When the band of the bend of OH bonded to Hf and Si (one mode per cell) at the reacting site before the step O-H* + O-HfBr3* → (O)2HfBr2* + HBr (earlier: HfBr4 binds at O-H and loses Br as HBr) on amorphous SiO$_{2}$ with 4.1 OH/nm² (1.5 nm² cell) is calculated with r2SCAN+rVV10 (remark: not checked against measurements; one small patch, and a learned potential made the glass), the IR intensity per cell with the field normal to the surface is 94 km/mol.